Calculated properties

Compound  System  Functional  Remark  Lower bound of log10 of the TiN(100)-to-SiO2 uptake-rate ratio at 400 °C  Lower bound of log10 of the TiN(100)-to-SiO2 uptake-rate ratio at 550 °C  log10 of the TiN(100)/SiO2 uptake rate ratio, upper limit, at 400 °C  log10 of the TiN(100)/SiO2 uptake rate ratio, upper limit, at 550 °C
adsorbate-free TiN(100) paired with non-crystalline SiO2 bearing 4.1 OH per square nanometre  initial uptake of MoCl5 after the inhibitor aniline (100 Pa; a full layer wherever it stays), precursor pressure of 10 Pa  transition-state theory on optB88-vdW//r2SCAN+rVV10 (no better than guessing on published processes)  r2SCAN+rVV10 missed its lab check on sticking probabilities; first steps on ideal surfaces, not a film's selectivity; one patch of a glass that a learned potential made; the limits are for a further step that takes 1 s or no time; the slab has a lower form; this approach missed its lab check on selectivity; uptake on SiO2 may be too low; uptake on TiN(100) is rough  -8.9  -10.1  -7.3  -6.1